{"formula": "silicon atom hop along the Si⁰–Si¹⁺–O path in model A of the Si(111)–SiO2 interface (entry 18, with Si–Si length 2.39 Å and Si–O–Si bond angle 135°) at an applied strain of -2.0%", "xc": "HSE06", "formation energy (reference: atom in c-Si) [eV]": 3.53, "migration barrier [eV]": 0.358}
{"formula": "Se-for-Si substitution at plane 1, site 1 (4-fold coordinated by Si) in a-Pt0.50Si0.50-on-Si contact sample 1", "xc": "a tunnelling model on HSE06+SOC", "decimal logarithm of the specific contact resistivity in ohm cm²": -9.10}
{"formula": "Si hopping along O-Si⁴⁺-NH(for O) at a rough Si(001)/SiO2 interface (around 1: Si-O-Si 115° and 132°) at +3.9% strain with charge +2", "xc": "PET-MAD (a learned potential)", "defect formation energy relative to the atom in c-Si and an equally charged host [eV]": 3.65, "energy difference for the hop (final minus initial) [eV]": 1.35}
{"formula": "oxygen adsorbed on Ni(111)", "xc": "r2SCAN (four layers)", "adsorption energy E_ads of O at 1/4 monolayer [eV]": -2.61, "O adsorption energy (θ = 1/4 → 1/2 ML) [eV]": -1.65, "ΔE_ads(O, 1/2 → 1 ML) [eV]": -0.0458, "ΔΦ at 1/4 ML [eV]": 0.90, "O–surface stretching frequency at 1/4 ML [cm^-1]": 512}